Computed values

According to r2SCAN meta-GGA, Hf2Co2Al [P4/mbm] (element: H) has an average binding energy of interstitial H of 0.38 eV, a volume increase of the H-filled structure relative to the unfilled host of 3.8 %, a hydrogen atoms accommodated per host formula unit of 1, an energy above competing phases after full H insertion of 151 meV per atom and a ΔV per inserted H atom of 3.1 Å³.